DFT results

Compound  System  Method  Remark  Free-surface segregation energy from a substitutional site in bulk RuAl (negative if bound) (solute on the TiN fracture surface) [eV]
S substituting for Ru at the coincidence interface of RuAl(110) with Ti-terminated TiN(111)  one solute atom per 1.64 nm², matched at 13:21 surface cells, rotated by 11.3°, TiN strained by 1.7% and -1.2%  r²SCAN  not checked against measurements; an idealized interface, with no sites tried inside the TiN; the conductor would break within itself first  -4.75